| compound | space group | case | functional | result |
|---|---|---|---|---|
| Ca3Pd2Ga3Ge | P31m | Ge_Ga^{0} center, 27 atoms per supercell, pure elements as reference | DFT-PBEsol | formation energy E_f 0.06 eV |
| (100)-oriented Zr8Au surface | I4/mmm | 9.5-Å-thick slab | HISS | computed bandgap energy 0.00 eV |
| Pd2AuCuSn4 | - | film with its surfaces parallel to the (10-10) planes, ~11 Å thick, outermost Sn replaced by Pb | optPBE-vdW | computed bandgap energy 0.00 eV |
| (11-20)-oriented Ba4Zn2In surface | R-3m | 8.6-Å-thick slab | DFT-r2SCAN | surface energy σ 0.43 J m⁻² |
| Mg3ZnC4N8 | R-3m | - | PET-OMat-S (machine-learned potential) | elastic stiffness constant C44 8.01 GPa; maximum zone-centre phonon frequency ω_max of the modelled cell 2105 1/cm; mixing energy relative to MgCN2 and ZnCN2 in the R-3m structure -0.019 meV/atom; Hill-averaged Poisson ratio 0.357 |
| Au2InSn | - | film with its surfaces parallel to the (11-20) planes, ≈8-Å-thick layer, indices in the ordered crystal's lattice basis | DFT-HSE06 | computed bandgap energy 0.00 eV |
| SrMg7Al5 | Cm | - | DFT-HSE06 | DOS near EF (about ±0.4 eV) 0.341 states/eV per atom |
| SrGa2B2O7 | Cmcm | Vac_Ga^{0} center, 48 atoms per supercell, pure elements as reference | r2SCAN+D3(BJ)-ATM | formation energy E_f 10.41 eV |